{"formula": "AlCl3", "sg": "C2/m", "xc": "r2SCAN+rVV10", "bulk modulus [GPa]": 24}
{"formula": "Ag2HgSiS4", "sg": "I-42m", "xc": "r2SCAN", "bulk modulus [GPa]": 63}
{"formula": "MgNiAs2O7", "sg": "P2_1/c", "xc": "r2SCAN+U", "bulk modulus [GPa]": 113}
{"formula": "Li2BaPb3", "sg": "P6/mmm", "xc": "PBEsol", "bulk modulus [GPa]": 32}
{"formula": "SrCd2O3", "sg": "Immm", "xc": "r2SCAN", "bulk modulus [GPa]": 107}
{"formula": "WNi9Ga2", "sg": "P4/mmm", "xc": "r2SCAN", "bulk modulus [GPa]": 223}
{"formula": "Ti4WIr3", "sg": "Im-3m", "xc": "PBEsol", "bulk modulus [GPa]": 241}
{"formula": "SrPbO2", "sg": "C2/c", "xc": "r2SCAN", "bulk modulus [GPa]": 65}
{"formula": "ZnCN2", "sg": "I-42d", "xc": "r2SCAN+rVV10", "bulk modulus [GPa]": 81}
{"formula": "Ti5Os", "sg": "Cmmm", "xc": "r2SCAN", "bulk modulus [GPa]": 145}
{"formula": "pyrochlore La2Ce2O7", "xc": "r2SCAN", "bulk modulus [GPa]": 140}
{"formula": "SmNi2Ge2", "sg": "I4/mmm", "xc": "r2SCAN", "bulk modulus [GPa]": 126}
{"formula": "CaPd2P2", "sg": "I4/mmm", "xc": "r2SCAN", "bulk modulus [GPa]": 122}
{"formula": "Si2Se", "sg": "P2_12_12", "xc": "r2SCAN+rVV10", "bulk modulus [GPa]": 37}
{"formula": "Cr2WO6", "sg": "Pbcn", "xc": "r2SCAN+U+rVV10", "bulk modulus [GPa]": 198}
{"formula": "ScCoP", "sg": "Pnma", "xc": "r2SCAN", "bulk modulus [GPa]": 154}
{"formula": "Ti5GeSi2", "sg": "Cmcm", "xc": "r2SCAN", "bulk modulus [GPa]": 145}
{"formula": "RbMoBr3Cl3", "sg": "Cm", "xc": "r2SCAN+U+rVV10", "bulk modulus [GPa]": 14}
{"formula": "filled β-manganese Mo3Co2N", "xc": "r2SCAN", "bulk modulus [GPa]": 279}
{"formula": "Sc4AsSe3", "sg": "R-3m", "xc": "r2SCAN", "bulk modulus [GPa]": 87}
{"formula": "ordered Hf0.5Zr0.5O2", "sg": "P-4m2", "xc": "r2SCAN", "bulk modulus [GPa]": 195}
{"formula": "Sb4As3", "sg": "R-3m", "xc": "r2SCAN+D4", "bulk modulus [GPa]": 40}
{"formula": "As2SeS2", "sg": "P2_1/c", "xc": "r2SCAN+rVV10", "bulk modulus [GPa]": 20}
{"formula": "ordered Sn0.5Ge0.5O2", "sg": "I-4", "xc": "r2SCAN+rVV10", "bulk modulus [GPa]": 19}
{"formula": "La4ThSb5", "sg": "I4/m", "xc": "r2SCAN", "bulk modulus [GPa]": 61}
{"formula": "Ca2GeO4", "sg": "P2_1/c", "xc": "r2SCAN", "bulk modulus [GPa]": 101}
{"formula": "KNa2BaFeTi3Si4O18", "sg": "P1", "xc": "r2SCAN+U", "bulk modulus [GPa]": 91}
{"formula": "Sr2As", "sg": "I4/mmm", "xc": "r2SCAN+rVV10", "bulk modulus [GPa]": 35}
{"formula": "CaCdGe2As4", "sg": "I-4", "xc": "r2SCAN", "bulk modulus [GPa]": 49}
{"formula": "TiO(SO4)", "sg": "C2/c", "xc": "r2SCAN", "bulk modulus [GPa]": 72}
{"formula": "wurtzite-stannite Cu2ZnGeS4", "xc": "r2SCAN+rVV10", "bulk modulus [GPa]": 86}
{"formula": "Ni4AlSi3", "sg": "R3", "xc": "r2SCAN", "bulk modulus [GPa]": 199}